First-principles data

Q: What does HISS give for a tetragonal In4AlPAs4(100) slab [I-4m2, tetragonal] (film 6.3 angstroms in thickness)?
A: The calculated smallest direct gap is 1.616 eV.

Task: estimate the HSE12s result for rhombohedral TaMo7 [R-3m, rhombohedral].
Answer: density of states within about 0.2 eV of the Fermi level 0.396 states/eV per atom

Task: estimate the PBEsol result for an orthorhombic Pt2B(010) slab [Pnnm, orthorhombic] (film 11.2 angstroms in thickness).
Answer: surface energy 2.3 J/m²

Task: estimate the r2SCAN+rVV10 result for a neutral Ti vacancy (V_Ti) (next to 4 Co, 6 Ti and 4 Zn) in tetragonal Ti4CoZn3 [P4/mmm, tetragonal] (supercell of 32 atoms) (remark: doubtful: a missing or small moment may come from starting with too little spin, or none).
Answer: density of states within about 0.4 eV of the Fermi level 0.856 states/eV per atom

Task: estimate the HISS result for the (10-10) surface of MnCoGe [P63/mmc] (13.9 Å film).
Answer: net magnetic moment 1.6 μB per atom

Q: What does PET-MAD-S 1.6 (machine-learned potential) give for tetragonal Rb2NaLaF6 [I4/m, tetragonal] (remark: without LO-TO splitting)?
A: The highest zone-center phonon frequency is 451 cm⁻¹.

Task: estimate the r2SCAN result for tetragonal Ti2TaMn [P4/mmm, tetragonal].
Answer: lattice constant a 2.987 Å and lattice constant c 6.876 Å

Q: What does vdW-DF2 give for a Hf-for-Ca substitution (Hf_Ca) in orthorhombic Ca2Rh4NiB4 [Fmmm, orthorhombic] (1 out of 8) (remark: doubtful: it includes the strain energy of another functional's geometry)?
A: The substitution energy is 1.3 eV.

Q: What does r2SCAN+D3(BJ) give for a 2D sheet of monoclinic HfTaS2Se2 [Cm, monoclinic] (1-layer)?
A: The cleavage energy is 0.4 J/m².

Q: What does r2SCAN give for a hexagonal Ni3In(0001) slab [P6_3/mmc, hexagonal] (film 6.2 angstroms in thickness)?
A: The surface energy is 1.6 J/m².

Task: estimate the SG4 result for Ba2Y2Te3SeH2 [Fmmm].
Answer: mean electron effective mass 0.37 electron masses

Task: estimate the PET-OMat-S (machine-learned potential) result for a neutral Al antisite on the Sb site (Al_Sb) (site 3 of 5) in triclinic Ga5AlPSb5 [P1, triclinic] (relative to the pure elements, supercell of 24 atoms).
Answer: formation energy 1.5 eV

Q: What does r2SCAN give for an Ag-for-vanadium substitution (Ag_V) in tetragonal VRh [P4/mmm, tetragonal] (1 out of 16)?
A: The substitution energy is 1.5 eV.

Task: estimate the TASK result for a Ga-for-Si substitution (Ga_Si) in monoclinic MgSnSi2O7 [C2, monoclinic] (1 out of 6).
Answer: net spin moment of the cell 1 μB and largest spin moment on one atom 0.181 μB

Q: What does r2SCAN give for the (110) surface of Ba3Au4Cu2 [C2/m] (8.5 Å film)?
A: The work function is 2.7 eV.

Q: What does r2SCAN give for tetragonal Pd2Cu9Au3 [I4/mmm, tetragonal]?
A: The volume is 15 Å³ per atom.

Task: estimate the GAM result for a Pt-for-vanadium substitution (Pt_V) in corundum-type vanadium sesquioxide [R-3c, rhombohedral] (1 out of 16) (remark: doubtful: it includes the strain energy of another functional's geometry).
Answer: substitution energy 5.0 eV

Q: What does r2SCAN give for a neutral Pd antisite on the Hf site (Pd_Hf) (next to 6 Hf, 4 Pd and 5 Si) in orthorhombic Hf3PdNiSi3 [Amm2, orthorhombic] (relative to the pure elements, supercell of 48 atoms)?
A: The formation energy is 1.5 eV.

Q: What does r2SCAN+rVV10 give for a Co-for-Ru substitution (Co_Ru) (site 4 of 9) in trigonal Ru9Ir5 [P3m1, trigonal] (dopant: Co, 3.7%)?
A: The density of states within about 0.4 eV of the Fermi level is 0.861 states/eV per atom, the spin polarisation near the Fermi level is -0.81 % and the largest spin moment on one atom is 1.804 μB.

Q: What does PET-OMat-S (machine-learned potential) give for a neutral Nb vacancy (V_Nb) in tetragonal Hf2ZrNbN4 [P4/mmm, tetragonal] (relative to the pure elements, supercell of 32 atoms)?
A: The formation energy is 0.5 eV.

Q: What does r2SCAN give for a Sb-for-Pb substitution (Sb_Pb) in dugganite-type Pb3Zn3V2TeO14 (1 out of 6)?
A: The lattice constant a is 8.642 Å, the lattice constant c is 5.178 Å, the mean distance from the doped site to its 2 nearest neighbours is 1.980 Å and the change in volume per atom is -0.483 %.

Task: estimate the PBEsol result for triclinic MgZn4Cd3S2Se2Te4 [P1, triclinic].
Answer: energy of mixing from Zn2Cd2SSeTe2 and Mg2Zn2SSeTe2 in the P-4 structure 0.002 meV/atom and hole mass (harmonic mean over directions) 0.285 m_e

Q: What does r2SCAN give for tetragonal Ti3Fe4Ga [P4/mmm, tetragonal]?
A: The density of states within about 0.2 eV of the Fermi level is 0.422 states/eV per atom.

Task: estimate the r2SCAN result for a neutral Pd vacancy in Y7Pd2Se2 [Imm2] (33-atom cell).
Answer: density of states within about 0.4 eV of the Fermi level 0.882 states/eV per atom

Q: What does HSE06 give for monoclinic InGa2Al2Sb5 [Cm, monoclinic]?
A: The calculated band gap is 1.1 eV.

Task: estimate the r2SCAN result for orthorhombic Zn6Se4TeS [C222, orthorhombic].
Answer: volume 23 Å³ per atom

Task: estimate the PET-OMat-S (machine-learned potential) result for Ti4Ag7Au [I4mm] (remark: doubtful: the cell and its end members may not have kept one structure).
Answer: energy of mixing from TiAg2 and TiAu2 in the P4/nmm structure 13.13 meV/atom

Q: What does PBEsol give for the (110) surface of Y8Al [I4/mmm] (7.4 Å film)?
A: The work function is 3.1 eV.

Q: What does r2SCAN+rVV10 give for a monoclinic TiTa2Ge3Si3(001) slab [C2, monoclinic] (film 13.3 angstroms in thickness) (remark: doubtful: it includes the strain energy of another functional's geometry)?
A: The surface energy is 2.5 J/m².

Q: What does PBEsol+DMFT give for orthorhombic YFe6Ga6 [Immm, orthorhombic]?
A: The largest lasting moment of a d shell in the paramagnet is 1.447 μB and the largest instantaneous moment of a d shell is 2.156 μB.

Q: What does WC give for tetragonal CsK3Te2Cl8I4 [P-4m2, tetragonal]?
A: The formation energy is -1.2 eV per atom.

Q: What does HISS give for a neutral Te vacancy (V_Te) in a sheet of LaTe2S (supercell of 32 atoms) (remark: doubtful)?
A: The work function is 5.1 eV.